First-principles data

[HSE06] β-Si3N4 (space group P63/m), Y on Si's site, charge 0, spin 1/2, about Cs symmetry, nucleus: N with 3 Si at 1.71 to 1.74 Å, 2.71 Å from the atom with the most spin, mean of 2 alike: principal ¹⁴N hyperfine value (smallest in size) = -0.89 MHz, principal ¹⁴N hyperfine value (middle in size) = -0.91 MHz, principal ¹⁴N hyperfine value (largest in size) = 4.41 MHz, core-polarization part of the isotropic ¹⁴N hyperfine coupling = -1.58 MHz
[r²SCAN] AuMg2 (space group Pnma), crystal structure from r2SCAN, cell edges b, a, c in order of increasing length: product ρλ of resistivity and mean free path (constant mean free path, along a) = 12.0 ×10⁻¹⁶ Ω m², product ρλ of resistivity and mean free path (constant mean free path, along b) = 10.1 ×10⁻¹⁶ Ω m², product ρλ of resistivity and mean free path (constant mean free path, along c) = 10.3 ×10⁻¹⁶ Ω m², product ρλ of resistivity and mean free path (constant mean free path, from the conductivity's mean over directions) = 10.8 ×10⁻¹⁶ Ω m²
[ωB97M-V//ωB97X-D3(BJ)] gas-phase dissociative electron attachment e⁻ + SiEt2 → SiEt + C2H5⁻ (remark: not checked against measurements): thermochemical threshold energy at 0 K = 3.28 eV
[PBEsol on HSE06 geometries] N2OSi2 (space group Cmc2_1), point defect Ge_Si, charge -1, spin 1/2, about C1 symmetry, nucleus: Si with 1 O at 1.63 Å and 3 N at 1.69 to 1.74 Å, 3.1 Å from the atom with the most spin (remark: this charge is never the stable one): net spin on the atom (in its Voronoi cell) = 0.009 electrons
[r2SCAN on HSE06 geometries] wurtzite GaN, Sn_Ga-V_Ga complex, charge -1, spin 1/2, about C1 symmetry, nucleus: Ga with 4 N at 1.92 to 1.95 Å, 1.93 Å from the atom with the most spin: quadrupole coupling eQVzz/h of ⁶⁹Ga = -13.7 MHz, net spin on the atom (in its Voronoi cell) = -0.005 electrons
[PBEsol] 2H-AlN, point defect Mn_i, in the q = +1 charge state: distance from Mn to Al (the 4th to 6th nearest Al) = 2.49 Å, stretching force constant between Mn and Al (the 4th to 6th nearest Al) = 2.8 eV/Å²
[ωB97M-V//ωB97X-D3(BJ)] the gas-phase dissociation CrOBr3⁺ → CrBr3⁺ + O (remark: not checked against measurements; unsure, as CCSD(T) disagrees; the double hybrid and the other functionals disagree; a ground state's spin is unsure; spin-contaminated): dissociation energy at 0 K = 3.75 eV
[ωB97M-V//ωB97X-D3(BJ)] gaseous ICl, name: iodine monochloride: I 5p share of the orbital emptied by vertical ionization = 78 %, Cl 3p share of the orbital emptied by vertical ionization = 21 %, root-mean-square radius of the orbital emptied by vertical ionization = 1.7 Å
[HSE06 (relaxed in HSE06)] F on O's site in amorphous InGaZnO4 of low density (4.75 g/cm³), at an O site originally bonded to Ga at 1.84 Å, Ga at 2.02 Å, In at 2.25 Å, Zn at 2.35 Å (remark: a learned potential made the glass; not checked against measurements; one site in one model): reaction energy of filling the O vacancy (negative if favourable) (from ½F2, charge 0 when empty and +1 when filled, Fermi level at the conduction band minimum) = -4.63 eV
[B3LYP-D4/C-PCM] third transition state in the aqueous cleavage of the Si-N bond of SiF2-NH in the ring SiF2NH(SiH2NH)2 (a cluster model of silicon nitride) by water, 3 further explicit waters, in pure water, associative path; at this point: 2 H transfers: Si-N distance (bond to the leaving group) = 1.783 Å, magnitude of the imaginary frequency = 408 cm-1
[a collision-limit estimate on ωB97M(2)//PBE0-D3(BJ)] gas-phase reaction Sn(tBu)4 → Sn(tBu)3 + tBu (remark: not checked against measurements): log10 of an upper bound on the high-pressure rate constant in s⁻¹ (200 °C) = -5.6, log10 of an upper bound on the high-pressure rate constant in s⁻¹ (300 °C) = -0.9, log10 of an upper bound on the high-pressure rate constant in s⁻¹ (400 °C) = 2.4
[one-shot HSE06 on r2SCAN+rVV10 orbitals and geometries] substrate-free ZrO2 film with a thickness of 2 cation layers, cut parallel to the (001) plane of the polar Pca21 crystal, spontaneous polarization along c, positive termination takes up 1 OH⁻ and negative termination 1 H⁺, both per 27 Å² (remark: not checked against measurements; it may have no barrier to the lower form; sensitive to the arrangement of H; only metastable; the k-mesh can miss a band edge): ionisation energy (polarization's positive face) = 7.50 eV, ionisation energy (polarization's negative face) = 7.20 eV, electron affinity (polarization's positive face) = 2.30 eV, electron affinity (polarization's negative face) = 2.01 eV, theoretical band gap (counting any surface states) = 5.20 eV
[transition-state theory on optB88-vdW//r2SCAN+rVV10] SiOCH model surface of methylated a-SiO2 (2.8 Si-CH3/nm², 1.4 OH/nm²), reaction O-H* + Si3H8 → O-SiH(SiH3)2* + H2, cell footprint 1.45 nm², gas pressure set to 10 Pa (remark: r2SCAN+rVV10 missed its lab check on sticking probabilities; one patch of a glass that a learned potential made; the slab may have a lower form): Arrhenius activation energy of the reaction from the adsorbed state (250 °C) = 1.52 eV, log10 of the rate constant of the reaction from the adsorbed state in s⁻¹ (250 °C) = -2.7, log10 of the reverse rate constant in s⁻¹ (250 °C) = -10.6, log10 of the reaction probability per collision (250 °C) = -13.6
[RPBE on r2SCAN geometries] NZr (space group Fm-3m), Ni diffusing by the vacancy mechanism, N sublattice, paired with V_N, rich limits at the elemental references or the onset of spontaneous vacancy formation, other compounds not considered (remark: the same calculation in r2SCAN missed its lab check; diffusion in real samples may be far faster): activation energy of diffusion with equilibrium vacancies (Zr-rich) = 2.75 eV, activation energy of diffusion with equilibrium vacancies (N-rich) = 4.72 eV
[ωB97M(2)//PBE0-D3(BJ)] gas-phase reaction Rh(thd)3 + NH3 → Rh(NH2)(thd)2 + Hthd, thd: 2,2,6,6-tetramethyl-3,5-heptanedionato (remark: not checked against measurements): reaction enthalpy at 298 K = 171.7 kJ/mol
[a collision-limit estimate on PBE0-D3(BJ) with Lindemann falloff] the gas-phase reaction CH3CH2CHCH2 → CH2CHCH2 + CH3 (remark: not checked against measurements): log10 of an upper bound on the rate constant in s⁻¹ (300 °C, in 100 Pa of N2) = -9.0
[HSE06 on r2SCAN geometries] N-substituted 4H-SiC (P63mc, 2.08% of Si atoms replaced, dopant density 1.0×10²¹ cm⁻³), neutral impurity under periodic boundary conditions, hexagonal-layer site surrounded by 4 C, site-symmetry group 3m, cell held at the undoped r2SCAN lattice, without spin-orbit coupling (remark: not checked against measurements; another form is close in energy, and other methods may prefer it): magnetic moment per dopant = 1 μB, magnetic moment on N = 0.22 μB, magnetic moment on N's neighbors = 0.29 μB
[B3LYP-D4/C-PCM] second transition state in the aqueous cleavage of the Si-O bond of SiF-O at a corner of the cube Si8O12, whose other corners bear H (a cluster model of SiO2) by water, 3 further explicit waters, in pure water, associative path; at this point: H transfer: Si-O distance (bond to the leaving group) = 1.653 Å, magnitude of the imaginary frequency = 460 cm-1
[rev-vdW-DF2 on r2SCAN+rVV10 geometries] one Rh atom on free-standing monolayer 1T-HfSe2 with one Se vacancy in the upper face (remark: the same calculation in r2SCAN+rVV10 missed its lab check): binding energy (at its deepest site, against the free atom, positive if bound) = 5.94 eV, energy relative to an adatom on the pristine sheet (at its deepest site) = -1.26 eV
[r2SCAN on r2SCAN+rVV10 geometries] Al2O3 in the amorphous state, reaction Al-O + NH3 → Al-NH2 + H-O of one molecule with one Al-O bond, for one representative 1.82 Å Al–O bond, attacked Al coordinated by 5 O, leaving O by 3 Al, at 118° and 132° to the breaking bond (remark: the same calculation in r2SCAN+rVV10 missed its lab check on reaction energies; a learned potential made the glass; other bonds change too; the search is unsure in glasses with a metal; the attacked bond doesn't fully break): reaction energy (from the free gas and the empty glass, negative if favourable) = 2.02 eV
[r²SCAN] vacancy-compensated Sr-doped Pca2₁ HfO2, Sr on 3.12% of cation sites and vacancies on 1.56% of O sites, lattice-matched to the polar phase's (111) plane under +3% biaxial strain, own minimum-energy orientation, cation disorder from a single Hf31SrO63 SQS (remark: not checked against measurements): energy relative to the polar Pca21 film = 0.0 meV per formula unit
[transition-state theory on optB88-vdW//r2SCAN+rVV10] amorphous HfO2 film surface with an areal OH density of 6.7/nm², reaction [C4H10N]* + HfCl4 → Cl* + [C4H10N]HfCl3 at a full inhibitor layer of butylamine (bound by BuNH2 + OH* → C4H10N* + H2O; 4.2 per nm²), cell footprint 1.19 nm², gas pressure set to 10 Pa (remark: not checked against measurements; one patch of a glass that a learned potential made; with estimated vibrations): log10 of the net rate per site in s⁻¹, ignoring competing reactions (150 °C) = -2.2, log10 of the net rate per site in s⁻¹, ignoring competing reactions (250 °C) = -2.1, log10 of the net rate per site in s⁻¹, ignoring competing reactions (350 °C) = -2.0
[r2SCAN + spin-orbit coupling + Boltzmann transport with a constant relaxation time] B82-AlZr2, after r2SCAN structural relaxation (remark: the same calculation in r2SCAN missed its lab check on Hall coefficients for a constant mean free path; a component's sign depends on the scattering that is assumed): ordinary weak-field Hall coefficient at 295 K (negative if electron-like) (field along a) = 0.066 ×10⁻¹⁰ m³/C, ordinary weak-field Hall coefficient at 295 K (negative if electron-like) (field along c) = 4.16 ×10⁻¹⁰ m³/C, ordinary weak-field Hall coefficient at 295 K (negative if electron-like) (averaged over directions) = 1.43 ×10⁻¹⁰ m³/C
[r2SCAN+rVV10] bare Ge(100), with buckled dimers (p(2×2)), O atom (bonded to 2 Ge of the surface) of reacted N2O (split into N2 (with no bond to the surface) and O (on Ge)), coverage 0.78 per nm² (remark: other products may be lower): shortest bond length O-Ge (to the surface) = 1.74 Å, longest bond length O-Ge (to the surface) = 1.85 Å, height above the adsorbate-free surface's top heavy atom = 0.2 Å